Calculated properties

Compound & System & Method & Remark & Result \\
\hline
OH-terminated amorphous SiO$_{2}$ (4.1 OH nm⁻²) & reaction O-H* + Ru(cymene)(chd) → O-Ru(chd)(cymene·H)* (Ru(cymene)(chd) = (1,3-cyclohexadiene)(p-cymene)ruthenium) at a full inhibitor layer of acetic acid (bound by AcOH + OH* → C2H3O2* + H2O; 3.4 per nm²), less one molecule per cell,, 1.45 nm² surface unit cell, gas-phase pressure of 10 Pa & transition-state theory on rev-vdW-DF2//r²SCAN+rVV10 & not checked against measurements; an unconfirmed saddle; one patch of a glass that a learned potential made; the slab has a lower form; with estimated vibrations & log10 of the first-order rate constant for reaction of the adsorbed species, in s⁻¹, at 250 °C -6.0 \\
OH-terminated amorphous Al$_{2}$O$_{3}$ (7.2 OH nm⁻²) & reaction Hf(NO3)4 → Hf(NO3)3* + NO3*, 1.11 nm² surface unit cell, gas-phase pressure of 10 Pa & transition-state theory on rev-vdW-DF2//r²SCAN+rVV10 & this method missed its lab check on sticking probabilities; a lower path may exist; includes a surface proton's move; one patch of a glass that a learned potential made; other bonds change too; the slab has a lower form; with estimated vibrations & log10 of the first-order rate constant for reaction of the adsorbed species, in s⁻¹, at 250 °C -3.3 \\
amorphous Si$_{3}$N$_{4}$ with 4.3×10¹⁴ cm⁻² NH$_{2}$ and 4.3×10¹⁴ cm⁻² NH & reaction N-H* + Hf(MeCp)2Me(OMe) → N-Hf(MeCp)2(OMe)* + CH4 (Hf(MeCp)2Me(OMe) = methoxo(methyl)bis(methylcyclopentadienyl)hafnium) at a full inhibitor layer of acetylacetone (enol) (bound by Hacac + NH2* → C5H7O2* + NH3; 3.4 per nm²), 1.16 nm² surface unit cell, gas-phase pressure of 10 Pa & transition-state theory on rev-vdW-DF2//r²SCAN+rVV10 & not checked against measurements; from a constrained structure, not a true saddle; its edge-sharing tetrahedra may be unusually reactive; one patch of a glass that a learned potential made; the slab has a lower form; with estimated vibrations & log10 of the first-order rate constant for reaction of the adsorbed species, in s⁻¹, at 250 °C -65.0 \\
OH-terminated amorphous HfO$_{2}$ (6.7 OH nm⁻²) & reaction Hf(NMe2)4 → HfC8H24N4(H)* (in which the surface's O-H bond parts, with what it took from the surface in brackets; Hf(NMe2)4 = tetrakis(dimethylamido)hafnium) at a full inhibitor layer of 3-hexyne (bound by hexyne + H* → C6H11*; 2.5 per nm²), 1.19 nm² surface unit cell, gas-phase pressure of 10 Pa & transition-state theory on ωB97M-V//r²SCAN+rVV10 & not checked against measurements; one patch of a glass that a learned potential made; with estimated vibrations & log10 of the first-order rate constant for reaction of the adsorbed species, in s⁻¹, at 250 °C 1.3 \\
W(110) (clean surface) & reaction Ru(PhEt)(Et-chd) → Ru(PhEt)* + Et-chd* (Ru(PhEt)(Et-chd) = (1-ethyl-1,4-cyclohexadiene)(ethylbenzene)ruthenium), 1.13 nm² surface unit cell, gas-phase pressure of 10 Pa & transition-state theory on optB88-vdW//r²SCAN+rVV10 & r2SCAN+rVV10 missed its lab check on sticking probabilities; crowded by its periodic images; from a constrained structure, not a true saddle; the adsorbed molecule has a nearly broken bond; with estimated vibrations & log10 of the first-order rate constant for reaction of the adsorbed species, in s⁻¹, at 250 °C 8.5 \\
clean (100) surface of TiN & reaction TiCl4 → TiCl3* + Cl* at a full inhibitor layer of acetylacetone (enol) (bound by Hacac → C5H7O2* + ½ H2; 3.4 per nm²), less one molecule per cell,, 1.78 nm² surface unit cell, gas-phase pressure of 10 Pa & transition-state theory on optB88-vdW//r²SCAN+rVV10 & not checked against measurements; from a constrained structure, not a true saddle; the adsorbed precursor is ionized, so this holds only at about one per cell; the rate leaves out the wait in a deeper state, so may be far too fast; the top may be a constrained point on the way into the layer; with estimated vibrations & log10 of the first-order rate constant for reaction of the adsorbed species, in s⁻¹, at 250 °C 10.8 \\
Cu$_{2}$O(100) model of the Cu native oxide, with 5.6 bridging OH sites per nm² & reaction O-H* + CoCp(CO)2 → O-Co(CO)2* + CpH (CoCp(CO)2 = dicarbonyl(cyclopentadienyl)cobalt), 1.43 nm² surface unit cell, gas-phase pressure of 10 Pa & transition-state theory on optB88-vdW//r²SCAN+rVV10 & r2SCAN+rVV10 missed its lab check on sticking probabilities; its electronic state is in doubt; with estimated vibrations & log10 of the first-order rate constant for reaction of the adsorbed species, in s⁻¹, at 250 °C -1.7 \\
Ru(0001) (clean surface) & reaction [C4H9S]* + MoCl5 → Cl* + [C4H9S]MoCl4 at a full inhibitor layer of butanethiol (bound by BuSH → C4H9S* + ½ H2; 5.7 per nm²), less one molecule per cell,, 1.57 nm² surface unit cell, gas-phase pressure of 10 Pa & transition-state theory on optB88-vdW//r²SCAN+rVV10 & not checked against measurements; from a constrained structure, not a true saddle; the adsorbed precursor is ionized, so this holds only at about one per cell; the top may be a constrained point on the way into the layer; with estimated vibrations & log10 of the first-order rate constant for reaction of the adsorbed species, in s⁻¹, at 400 °C 8.0 \\
bare Cu(111) & reaction Ru(EtCp)2 → Ru(EtCp)* + EtCp* (Ru(EtCp)2 = bis(ethylcyclopentadienyl)ruthenium) at a full inhibitor layer of CF3COOH (bound by CF3COOH → C2O2F3* + ½ H2; 6.1 per nm²), less one molecule per cell,, 1.48 nm² cell, gas at 10 Pa & transition-state theory on rev-vdW-DF2//r²SCAN+rVV10 & not checked against measurements; a surface atom is drawn up, over an unknown barrier; from a constrained structure, not a true saddle; the adsorbed precursor is ionized, so this holds only at about one per cell; the inhibitors move aside, over an unknown barrier; with estimated vibrations & log10 of the first-order rate constant for reaction of the adsorbed species, in s⁻¹, at 250 °C -26.6 \\
model native oxide of W: a-WO$_{3}$, 4.1 OH nm⁻² & reaction [C2H5O]* + MoO2Cl2 → Cl* + [C2H5O]MoO2Cl at a full inhibitor layer of ethanol (bound by EtOH + OH* → C2H5O* + H2O; 3.4 per nm²), less one molecule per cell,, 1.46 nm² surface unit cell, gas-phase pressure of 10 Pa & transition-state theory on HSE06-D3(BJ)//r²SCAN+rVV10 & not checked against measurements; from a constrained structure, not a true saddle; one patch of a glass that a learned potential made; the true top may be higher; with estimated vibrations & log10 of the first-order rate constant for reaction of the adsorbed species, in s⁻¹, at 400 °C 4.7 \\
OH-terminated a-MoO$_{3}$ (4.1 OH/nm²) as a model for molybdenum native oxide & reaction O-H* + MoCl5 → O-MoCl4* + HCl at a full inhibitor layer of ethanol (bound by EtOH + OH* → C2H5O* + H2O; 3.4 per nm²), 1.46 nm² surface unit cell, gas-phase pressure of 10 Pa & transition-state theory on HSE06-D3(BJ)//r²SCAN+rVV10 & not checked against measurements; from a constrained structure, not a true saddle; one patch of a glass that a learned potential made; the products lie above the transition state; with estimated vibrations & log10 of the first-order rate constant for reaction of the adsorbed species, in s⁻¹, at 400 °C 6.3 \\
Mo(110) (clean surface) & reaction MoCl5 → MoCl4* + Cl* at a full inhibitor layer of butyl(dimethylamino)dimethylsilane (bound by SiMe2(nBu)(NMe2) → SiC8H20N* + ½ H2; 2.0 per nm²), less one molecule per cell,, 1.54 nm² surface unit cell, gas-phase pressure of 10 Pa & transition-state theory on optB88-vdW//r²SCAN+rVV10 & not checked against measurements; from a constrained structure, not a true saddle; its electronic state is in doubt; with estimated vibrations & log10 of the first-order rate constant for reaction of the adsorbed species, in s⁻¹, at 400 °C 12.7 \\
OH-terminated amorphous Ta$_{2}$O$_{5}$ (4.7 OH nm⁻²) & reaction Ru(PhEt)(Et-chd) → Ru(PhEt)* + Et-chd (Ru(PhEt)(Et-chd) = (1-ethyl-1,4-cyclohexadiene)(ethylbenzene)ruthenium), 1.27 nm² surface unit cell, gas-phase pressure of 10 Pa & transition-state theory on HSE06-D3(BJ)//r²SCAN+rVV10 & r2SCAN+rVV10 missed its lab check on sticking probabilities; a lower path may exist; a structure isn't fully relaxed; one patch of a glass that a learned potential made; the saddle may be that of another motion; the slab has a lower form; with estimated vibrations & log10 of the first-order rate constant for reaction of the adsorbed species, in s⁻¹, at 250 °C -15.9 \\
Cl-capped silicon (100)-(2×1) surface, one Cl on each atom of the dimers & reaction AsH3 → AsH2* + H* (opening one of the surface's Si-Si bonds), 1.18 nm² surface unit cell, gas-phase pressure of 10 Pa & transition-state theory on optB88-vdW//r²SCAN+rVV10 & r2SCAN+rVV10 missed its lab check on sticking probabilities; with estimated vibrations & log10 of the first-order rate constant for reaction of the adsorbed species, in s⁻¹, at 250 °C -8.1 \\
OH-terminated amorphous TiO$_{2}$ (4.1 OH nm⁻²) & reaction MoCl5 → MoCl4* + Cl* at a full inhibitor layer of butanethiol (bound by BuSH + OH* → C4H9S* + H2O; 2.7 per nm²), 1.46 nm² surface unit cell, gas-phase pressure of 10 Pa & transition-state theory on optB88-vdW//r²SCAN+rVV10 & not checked against measurements; from a constrained structure, not a true saddle; one patch of a glass that a learned potential made; with estimated vibrations & log10 of the first-order rate constant for reaction of the adsorbed species, in s⁻¹, at 400 °C 4.7 \\